Calculated properties

Within LAK ΔSCF on r2SCAN geometries, the nearest metal to an H on metal at interstitial H (charge -1) in amorphous InGaZnO4 of low density (5.24 g/cm³) (remark: not checked against measurements; a learned potential made the glass; without the cell's charged background, about 0.2 eV higher per unit of positive charge; most sites probably have a lower form) is found to have a core-level Ga 2p binding-energy shift (relative to its element's mean in the defect-free film, mean over 10 sites where that is Ga) of -0.14 eV, a core-level Ga 2p binding-energy shift (relative to its element's mean in the defect-free film, lowest of 10 sites where that is Ga) of -0.59 eV, a core-level Ga 2p binding-energy shift (relative to its element's mean in the defect-free film, highest of 10 sites where that is Ga) of 0.18 eV, a core-level Ga 2p binding-energy shift (relative to its element's mean in the defect-free film, mean over the 5 sites where it's bonded to 3 O and 1 H) of -0.12 eV and a core-level Ga 2p binding-energy shift (relative to its element's mean in the defect-free film, mean over the 5 sites where it's bonded to 4 O and 1 H) of -0.16 eV.